First-principles data

formula; space group; functional; result
BaCu₂Zn₃; P6/mmm, No. 191; r²SCAN; "ε″ (interband, 3 eV) 6.9; ε″ (interband, 5 eV) 4.5"
Gd4Zr3O12; P-1; r²SCAN; "convex hull distance ΔE_hull 11 meV per atom; E_coh per atom 7.30 eV/atom; crystal density 7.06 g cm⁻³"
TlNpBr4; C2/c; r²SCAN+rVV10; "distance between the nearest neptunium and bromine atoms 2.85 Å; distance between the nearest thallium and bromine atoms 3.31 Å"
CaAu5Zn; I-4m2; r²SCAN; "plasma frequency ω_p 5.05 eV; root mean square (RMS) electron velocity on the Fermi surface 7.80 ×10⁵ m/s; ρλ 16.1 ×10⁻¹⁶ Ω m²; ħω_p,min 4.65 eV; largest principal plasma frequency 5.23 eV; ρλ along the most favorable axis 15.6 ×10⁻¹⁶ Ω m²"
YScAsSe; R3m, No. 160; r²SCAN; "mean Bader effective charge Q_B of Y 1.68 e; mean Bader effective charge Q_B of Sc 1.66 e; mean Bader effective charge Q_B of As -1.90 e; mean Bader effective charge Q_B of Se -1.44 e"
Rb2Sr(SeO3)2; R-3m; r²SCAN; "n(Rb 4p) per atom summed over filled states 6.0; barycentre of the filled part of the Rb 4p band referenced to the valence band edge E_v -9.23 eV; n(Se 4p) per atom summed over filled states 2.2; barycentre of the filled part of the Se 4p band referenced to the valence band edge E_v -4.63 eV; n(O 2p) per atom summed over filled states 5.0; barycentre of the filled part of the O 2p band referenced to the valence band edge E_v -2.24 eV"
Pd₇Cu₂Au₃; Fmmm, No. 69; r²SCAN; "L* (CIELAB colour) 83; a* value 1; b* 6; C* (CIELAB color) 6"
LaY₃Cr₄O₁₂; Pm, No. 6; r²SCAN+U shifted to the HSE06 gap; "direct optical absorption onset E_onset at 1 μm⁻¹ 4.64 eV; theoretical absorption onset energy minus bandgap 0.25 eV; direct optical absorption onset E_onset at 10 μm⁻¹ 5.20 eV; direct absorption coefficient at 589 nm 0.00 per μm; maximum theoretical PV efficiency for a 0.5-micrometer-thick absorber (direct absorption only) 0.0 %"